HSE predicts that CaIn$_2$Te$_4$ (I422, #97) has a calculated band gap of 1.42 eV.
r²SCAN gives Fe2S3 (P-31c) (remark: doubtful) an energy relative to the C2/m structure of -26.92 meV/atom.
HSE gives Rb$_2$GeSb$_2$ (Ibam, #72) (lattice parameters set to Rb$_2$SnSb$_2$ values) a bulk modulus of 11 GPa.
r²SCAN predicts that ordered K$_{0.5}$Li$_{0.5}$Sn$_2$Br$_5$ (I422, #97) has a hole mass (harmonic mean over directions) of 1.343 m_e.
r²SCAN gives Fe$_2$CoGe (P4/mmm, #123) (remark: doubtful) an elastic constant C44 of 89.79 GPa, an orbital moment of the most magnetic element of 0.045 μB and a Poisson's ratio (Hill average) of 0.293.
SCAN+rVV10 gives Sr$_2$LiAgP$_2$ (Pmm2, #25) (remark: doubtful: it includes the strain energy of another functional's geometry) a formation energy of -0.96 eV/atom.
HSE predicts that Ga$_3$B$_5$N$_6$Sb$_2$ (Pm, #6) (at p = 7.5 GPa) has a density of states within about 0.4 eV of the Fermi level of 0.086 states/eV per atom.
rev-vdW-DF2 gives Pt$_3$S$_5$Se (R3, #146) (lattice parameters set to Mo$_3$S$_5$Se values) an electron effective mass of 0.43 m_e.
HISS gives CoCu$_3$Al$_3$ (R3m, #160) a calculated band gap of 0.00 eV.
GGA-PBEsol predicts that Ta$_6$FeP$_2$ (P$\bar{6}$2m, #189) has a density of 14.46 g/cm³, a mean distance to the nearest neighbour of 2.548 Å, a lattice constant a of 6.868 Å, a lattice constant c of 3.383 Å and a mean distance from the P site to its 9 nearest neighbours of 2.651 Å.
vdW-DF3-opt1 gives Co$_5$RuAl$_6$ (Cmmm, #65) (lattice parameters set to Rh$_5$RuAl$_6$ values) a calculated band gap of 0.00 eV.
MACE-MPA-0 (machine-learned potential) gives SrCuO6I (P-31c) a transverse speed of sound in a polycrystal of 2.656 km/s and an elastic Debye temperature of 364.8 K.
OFR2 gives NaCl-type gallium telluride (uniaxially strained by +0.75% along [001]) a density of states within about 0.2 eV of the Fermi level of 0.395 states/eV per atom, a mean Fermi velocity of 11.36 10⁵ m/s, an energy relative to the unstrained cell of 0.070 meV/atom and a uniaxial stress, positive in tension of 0.491 GPa.
HSE predicts that Rb$_3$FeH$_6$ (Fm$\bar{3}$m, #225) (remark: doubtful: the run may have ended in a false, metastable or unconverged electronic or spin state) has a calculated band gap of 0.00 eV.
MS-B86bl predicts that Lu$_3$SiN (Cmcm, #63) has a density of states within about 0.2 eV of the Fermi level of 0.728 states/eV per atom.
PBEsol+SOC predicts that Y3Si2C2 (I4/mmm) (on the lattice of U3Si2C2) has a density of states within about 0.2 eV of the Fermi level of 0.513 states/eV per atom.